polar orthorhombic (space group No. 29) ZrO2 with Si on 6.25% of cation sites and uncompensated V_O on 3.12% of the O sublattice, no applied stress, one quasirandom Zr30Si2O62 supercell, single-domain homogeneous reversal, Pbcm-mediated, O crossing from one side of the cation planes to the other by DFT-PBEsol (remark: the same calculation in r2SCAN+rVV10 missed its lab check; real films switch at far lower fields) => intrinsic coercive field for forward switching, from the steepest slope of the energy path 17.7 MV/cm, intrinsic switching field from the maximum slope of the energy path, backward 17.2 MV/cm
Gd–Ce co-doped polar o-phase HfO2 (Pca2_1) with Gd on 6.25% and Ce on 3.12% of cation sites, compensated by vacancies on 1.56% of O sites, no applied stress, one quasirandom Hf29Gd2CeO63 supercell, single-domain homogeneous reversal, Pbcm-mediated, O crossing from one side of the cation planes to the other by DFT (LDA) (remark: the same calculation in r2SCAN+rVV10 missed its lab check; real films switch at far lower fields) => intrinsic coercive field for forward switching, from the steepest slope of the energy path 17.1 MV/cm, intrinsic switching field from the maximum slope of the energy path, backward 20.3 MV/cm
polar orthorhombic (Pca21) HfO2 with Mg on 3.12% of the cation sites and compensating vacancies on 1.56% of the O sites, (111) film at -3% biaxial strain, one quasi-random Hf31MgO63 cell, uniform polarization reversal through the tetragonal structure by DFT-PBEsol (remark: the same calculation in r2SCAN+rVV10 missed its lab check; real films switch at far lower fields) => intrinsic coercive field for forward switching, from the steepest slope of the energy path 10.6 MV/cm, intrinsic switching field from the maximum slope of the energy path, backward 7.3 MV/cm
polar orthorhombic (Pca21) Hf0.5Zr0.5O2 with Ca on 3.12% of the cation sites and compensating vacancies on 1.56% of the O sites, (111) film at -2% biaxial strain, one quasi-random Zr16Hf15CaO63 cell, uniform polarization reversal with the polar and spacer layers swapping roles by DFT-PBEsol (remark: the same calculation in r2SCAN+rVV10 missed its lab check; real films switch at far lower fields) => intrinsic coercive field for forward switching, from the steepest slope of the energy path 8.1 MV/cm, intrinsic switching field from the maximum slope of the energy path, backward 5.6 MV/cm
wurtzite GaN with Lu on 8.33% of the cation sites, (0001) film at -2% biaxial strain, one quasi-random Ga44Lu4N48 cell, uniform polarization reversal through the layered hexagonal structure by DFT-PBEsol (remark: the same calculation in r2SCAN+rVV10 missed its lab check; real films switch at far lower fields) => intrinsic coercive field for forward switching, from the steepest slope of the energy path 48.0 MV/cm, intrinsic switching field from the maximum slope of the energy path, backward 49.0 MV/cm
polar orthorhombic (Pca21) Hf0.5Zr0.5O2, (111) film at +3% biaxial strain, one quasi-random Hf16Zr16O64 cell, uniform polarization reversal with the polar and spacer layers swapping roles by DFT-r2SCAN (remark: the same calculation in r2SCAN+rVV10 missed its lab check; another path to the same state is lower; real films switch at far lower fields) => intrinsic coercive field for forward switching, from the steepest slope of the energy path 8.5 MV/cm, intrinsic switching field from the maximum slope of the energy path, backward 8.3 MV/cm
wurtzite Al0.75Sc0.25N doped with 16.7% Y on the cation sites, stress-free, one Al28Sc12Y8N48 SQS, homogeneous ferroelectric reversal along the path through the layered-hexagonal nonpolar reference by DFT-PBEsol (remark: the same calculation in r2SCAN+rVV10 missed its lab check; real films switch at far lower fields) => intrinsic coercive field for forward switching, from the steepest slope of the energy path 10.5 MV/cm, intrinsic switching field from the maximum slope of the energy path, backward 11.7 MV/cm
polar orthorhombic (Pca21) HfO2 with Sr on 3.12% of the cation sites and compensating vacancies on 1.56% of the O sites, stress-free, one quasi-random Hf31SrO63 cell, uniform polarization reversal with oxygen crossing the cation planes, through Pbcm by DFT (LDA) (remark: the same calculation in r2SCAN+rVV10 missed its lab check; real films switch at far lower fields) => intrinsic coercive field for forward switching, from the steepest slope of the energy path 18.9 MV/cm, intrinsic switching field from the maximum slope of the energy path, backward 18.9 MV/cm
vacancy-compensated Y-doped Pca2₁ HfO2, Y on 12.5% of cation sites and vacancies on 3.12% of O sites, no applied stress, one quasirandom Hf28Y4O62 supercell, single-domain homogeneous reversal, Pbcm-mediated, O crossing from one side of the cation planes to the other by r2SCAN+rVV10 (remark: this method missed its lab check; real films switch at far lower fields) => intrinsic coercive field for forward switching, from the steepest slope of the energy path 22.7 MV/cm, intrinsic switching field from the maximum slope of the energy path, backward 29.8 MV/cm
Pca21-phase Hf0.5Zr0.5O2 with Nb on 12.5% and vacancies on 3.12% of the cation sites, the vacancies compensating the dopant charge, no applied stress, one quasirandom Zr14Hf13Nb4O64 supercell, single-domain homogeneous reversal, Pbcm-mediated, O crossing from one side of the cation planes to the other by DFT (LDA) (remark: the same calculation in r2SCAN+rVV10 missed its lab check; real films switch at far lower fields) => intrinsic coercive field for forward switching, from the steepest slope of the energy path 18.6 MV/cm, intrinsic switching field from the maximum slope of the energy path, backward 19.2 MV/cm
polar orthorhombic (Pca21) ZrO2 with In on 6.25% of the cation sites and compensating vacancies on 1.56% of the O sites, stress-free, one quasi-random Zr30In2O63 cell, uniform polarization reversal with the polar and spacer layers swapping roles by r2SCAN+rVV10 (remark: this method missed its lab check; real films switch at far lower fields) => intrinsic coercive field for forward switching, from the steepest slope of the energy path 8.1 MV/cm, intrinsic switching field from the maximum slope of the energy path, backward 8.0 MV/cm
wurtzite GaN doped with 33.3% Sc on the cation sites, ε = +3% (biaxial), (0001) film, Ga32Sc16N48 SQS supercell, collective wurtzite-to-wurtzite inversion via the layered-hexagonal geometry by DFT-PBEsol (remark: the same calculation in r2SCAN+rVV10 missed its lab check; real films switch at far lower fields) => intrinsic coercive field for forward switching, from the steepest slope of the energy path 14.9 MV/cm, intrinsic switching field from the maximum slope of the energy path, backward 14.8 MV/cm